r²SCAN+U run on SrNiO3 (P6322) finished: D_calc = 4.70 g cm⁻³
r2SCAN run on Ni₅Pt₃(113) slab (P4/mmm) finished: workfunction = 4.81 eV